Calculated properties

zinc lead titanium nitride (ZnPbTi4N2) (space group P-6m2, no. 187), +1.6% biaxial strain parallel to (0001) by r2SCAN-L => electronic DOS in a window of about ±0.2 eV centered on the Fermi energy 0.609 states/eV per atom
Pt3Al4 (space group R-3m) by DFT (LDA) => electronic DOS in a window of about ±0.2 eV centered on the Fermi energy 0.372 states/eV per atom
CaMnAlIn2 intermetallic (space group P4/mmm, no. 123), lattice fixed to that of BaMnAlIn2 by hybrid DFT (HSE06) (remark: doubtful) => electronic DOS in a window of about ±0.2 eV centered on the Fermi energy 0.327 states/eV per atom, highest spin moment of any atom 2.798 μB
hafnium cobalt germanide (HfCoGe2) (space group P4/nmm, no. 129) by hybrid DFT (HSE06) => electronic DOS in a window of about ±0.2 eV centered on the Fermi energy 0.292 states/eV per atom, Voigt–Reuss–Hill shear modulus 93.23 GPa, VRH-averaged elastic modulus E 230.4 GPa, elastic modulus C11 251.3 GPa, elastic modulus C12 95.64 GPa, elastic modulus C13 101.1 GPa
Pt2PbSi2 (space group P63/mmc) by hybrid DFT (HSE06) => electronic DOS in a window of about ±0.2 eV centered on the Fermi energy 0.272 states/eV per atom
hafnium tungsten selenide (HfWSe4) (space group P2/m, no. 10) by DFT (LDA) => electronic DOS in a window of about ±0.2 eV centered on the Fermi energy 0.531 states/eV per atom
CaCu2Sn2 (space group C2/m) by r2SCAN-L => electronic DOS in a window of about ±0.2 eV centered on the Fermi energy 0.372 states/eV per atom
Ta2W3Al2 intermetallic (space group R-3m, no. 166) by HSEsol+SOC => electronic DOS in a window of about ±0.2 eV centered on the Fermi energy 0.459 states/eV per atom
TiWNiAl5 intermetallic (space group P2, no. 3), +3% uniaxial deformation along [010], cell otherwise fixed by DFT (r2SCAN) => electronic DOS in a window of about ±0.2 eV centered on the Fermi energy 0.592 states/eV per atom, strain energy per atom 12.11 meV atom⁻¹, longitudinal stress in uniaxial tension (+) or compression (−) 8.602 GPa
SrAuP (space group P-6m2) by DFT (r2SCAN) => electronic DOS in a window of about ±0.2 eV centered on the Fermi energy 0.138 states/eV per atom
PtPd3Ni4 intermetallic (space group I4/mmm, no. 139) by PBEsol+SOC => electronic DOS in a window of about ±0.2 eV centered on the Fermi energy 1.584 states/eV per atom, highest spin moment of any atom 0.723 μB, maximum absolute local orbital moment 0.102 μB
Ca3Ag2Ga intermetallic (space group P4/mmm, no. 123) by DFT (LDA) => electronic DOS in a window of about ±0.2 eV centered on the Fermi energy 0.619 states/eV per atom
PdCoIn4 (space group P4/mmm) by MS-PBEl => electronic DOS in a window of about ±0.2 eV centered on the Fermi energy 0.566 states/eV per atom
NbRu2Li intermetallic (space group Fm-3m, no. 225) by DFT (r2SCAN) => electronic DOS in a window of about ±0.2 eV centered on the Fermi energy 0.800 states/eV per atom, avg. Fermi velocity vF 3.942 10⁵ m/s, Voigt–Reuss–Hill shear modulus 64.44 GPa, VRH-averaged elastic modulus E 174.0 GPa, elastic modulus C11 287.9 GPa, elastic modulus C12 146.1 GPa
BaPd2AsSb (space group I4/mmm, no. 139), +6.75% [001]/[110] shear strain by SG4 => electronic DOS in a window of about ±0.2 eV centered on the Fermi energy 0.456 states/eV per atom
Ta3MnFe2 (space group P4/mmm) by DFT (r2SCAN) (remark: doubtful) => electronic DOS in a window of about ±0.2 eV centered on the Fermi energy 0.505 states/eV per atom, highest spin moment of any atom 1.612 μB
Pd2PtAuZn (space group Cmcm) by r2SCAN+SOC => electronic DOS in a window of about ±0.2 eV centered on the Fermi energy 0.572 states/eV per atom
Cu3Bi intermetallic (space group I4/mmm, no. 139), lattice fixed to that of Ni3Bi by DFT (r2SCAN) => electronic DOS in a window of about ±0.2 eV centered on the Fermi energy 0.316 states/eV per atom, avg. Fermi velocity vF 9.286 10⁵ m/s
NbW5Mo intermetallic (space group Fmm2, no. 42) by MS-B86bl => electronic DOS in a window of about ±0.2 eV centered on the Fermi energy 0.413 states/eV per atom
Pt2In3 (space group P-3m1), -4.5% uniaxial strain along [0001] by optB86b-vdW => electronic DOS in a window of about ±0.2 eV centered on the Fermi energy 0.243 states/eV per atom
VAg2 intermetallic (space group Immm, no. 71) by WC (remark: not the ground state; doubtful) => electronic DOS in a window of about ±0.2 eV centered on the Fermi energy 1.139 states/eV per atom, avg. Fermi velocity vF 1.991 10⁵ m/s
B11 TiAu (space group P4/nmm, no. 129), +3% biaxial strain parallel to (110) by AM05 => electronic DOS in a window of about ±0.2 eV centered on the Fermi energy 0.535 states/eV per atom, avg. Fermi velocity vF 4.015 10⁵ m/s, strain energy per atom 27.30 meV atom⁻¹, mean biaxial stress (tension positive) 8.202 GPa
FeCo3Pt (space group P21/m), at 4 GPa by hybrid DFT (HSE06) => electronic DOS in a window of about ±0.2 eV centered on the Fermi energy 0.262 states/eV per atom, spin polarization near the Fermi level -29.81 %, highest spin moment of any atom 3.402 μB
tungsten arsenide (WAs2) (space group C2/m, no. 12), +2.4% biaxial (001) strain at constant perpendicular cell length by DFT (PBEsol) => electronic DOS in a window of about ±0.2 eV centered on the Fermi energy 0.440 states/eV per atom, strain energy per atom 20.50 meV atom⁻¹, mean biaxial stress (tension positive) 7.708 GPa